Simulation summary

With r2SCAN+rVV10, we obtain for C12H22O4 [No. 2] an average Bader volume of C of 7.5 Å^3, an average Bader volume of H of 6.5 Å^3 and an average Bader volume of O of 13.0 Å^3.